* La3ZrO in Pm-3m, v_O×, 40-atom simulation cell, with respect to the elemental phases: hybrid DFT (HSE06) (remark: doubtful: it includes the strain energy of another functional's geometry) formation energy E_f 6.75 eV
* Zr5Ti3Pd2Au2 in Imm2: DFT (r2SCAN) E_form -0.43 eV/atom
* SrAlGaS4 in I222: SCAN V/N 23.6 Å³/atom
* RhPt3 in R-3m: hybrid DFT (HSE06) theoretical band-gap energy 0.00 eV
* NiAu4Cu5 in P4/mmm: EAM (force field) (remark: without LO-TO splitting) highest optical phonon frequency at Γ 235 cm⁻¹
* Ta8Nb in I4/mmm, (110) surface, 13.9 Å film: MACE-MPA-0 (machine-learned potential) specific surface energy 2.24 J m⁻²
* LaO2 in C2/m: PET-OMAD-S+D3(BJ) (machine-learned potential) (remark: doubtful: it relaxed to a cell whose proportions differ from the given one's by over 8%) V/N 15.9 Å³/atom
* La3CSb in Pm-3m, Sr_La, sublattice concentration 1/24: DFT (r2SCAN) average DOS within approximately ±0.4 eV of the Fermi level 0.661 states/eV per atom
* La2Co2Ge2N in C2/m: DFT (r2SCAN) theoretical band-gap energy 0.00 eV
* RuAl2 in I4/mmm, Hg_Al, sublattice concentration 1/18: TM (remark: doubtful: it includes the strain energy of another functional's geometry) substitution energy 2.30 eV
* Y2Rh3Au in R-3m, Pd_Au, sublattice concentration 1/4: SG4 average DOS within approximately ±0.4 eV of the Fermi level 0.808 states/eV per atom
* Pt8Ni (001) surface in I4/mmm, film thickness 5.8 Å: DFT (r2SCAN) magnetization M 0.30 μB/atom
* Nb2MoSe6 in C2/m, freestanding sheet, 2L: HSE06+D3(BJ) work function φ 5.42 eV
* Sc4PtIn3 (110) surface in P4/mmm, film thickness 9.1 Å: hybrid DFT (HSE06) theoretical band-gap energy 0.00 eV
* TiVC (100) surface in I-4m2, film thickness 4.1 Å: DFT (PBEsol) E_vac − E_CBM 3.75 eV
* CoPt2Ni (11-20) surface in R-3m, film thickness 6.7 Å: DFT (r2SCAN) specific surface energy 2.12 J m⁻²
* Pu2Pd2In in P4/mbm, (101) surface, 3.5 Å film: LDA+SOC (remark: not the ground state) magnetization M 2.12 μB/atom
* Mg3RhCu2 in P4/mmm, (110) surface, 11.1 Å film: HISS theoretical band-gap energy 0.00 eV
* La6PtZn5 (010) surface in Cmmm, film thickness 7.8 Å: hybrid DFT (HSE06) (remark: doubtful: it includes the strain energy of another functional's geometry) specific surface energy 0.89 J m⁻²
* Ta4RhCo (101) surface in P4/mcc, film thickness 5.8 Å: hybrid DFT (HSE06) average DOS within approximately ±0.2 eV of the Fermi level 0.648 states/eV per atom
* zinc telluride in R-3m, freestanding sheet, 2L: rVV10 E_vac − E_CBM 4.55 eV [expt.: ZnTe (cubic, F-43m): electron affinity = 3.5 eV]
* HfRhSi in Pnma: DFT (r2SCAN) density ρ 10.96 g/cm3, average nearest-neighbor distance ⟨dNN⟩ 2.542 angstrom, unit-cell edge length a 6.491 angstrom, unit-cell edge length b 3.899 angstrom, c 7.408 angstrom, mean separation ⟨d⟩ between hafnium and its 11 closest neighbors 2.885 angstrom
* BiSbSSe2 in Cm: SCAN theoretical band-gap energy 0.48 eV
* Ag3Al5 in P4/mmm: DFT (r2SCAN) unit-cell edge length a 2.846 angstrom, c 16.16 angstrom, density ρ 5.819 g/cm3, average nearest-neighbor distance ⟨dNN⟩ 2.813 angstrom, min. internuclear distance 2.806 angstrom